| compound | symmetry | expt. | method | remark | E_form [eV/atom] |
|---|---|---|---|---|---|
| HfTiSe4 | C2/c | - | r2SCAN meta-GGA | doubtful: it includes the strain energy of another functional's geometry | -1.4 |
| monoclinic WNi2 | No. 12 | - | r2SCAN meta-GGA | - | 0.1 |
| TiGe2SiO8 | Cmmm | - | LAK | doubtful: it includes the strain energy of another functional's geometry | -2.5 |
| rhombohedral In8PAs4Sb3 | No. 160 | - | GGA-PBEsol | - | -0.1 |
| tetragonal Mg2ZrCu | No. 139 | - | r2SCAN meta-GGA | - | -0.1 |
| rhombohedral Ta5C3Sb2 | No. 166 | - | r2SCAN meta-GGA | - | -0.4 |
| orthorhombic Fe2BC3 | No. 42 | - | r2SCAN meta-GGA | doubtful | 0.3 |
| Hg2Pb3SnS6 | P3m1 | - | TM | doubtful: it includes the strain energy of another functional's geometry | -0.4 |
| cubic Ba2UCdO6 | No. 225 | - | SCAN+rVV10 | - | -3.0 |
| tetragonal LaPdPtGe2 | No. 119 | - | MACE-MPA-0 (machine-learned potential) | - | -0.9 |
| tetragonal Y2NiZn | No. 123 | - | WC | - | -0.3 |
| AgInSe2 | Imma | AgInSe2 (I-42d): formation enthalpy -241.8 kJ/mol | PET-MAD-S 1.6 (machine-learned potential) | - | -0.4 |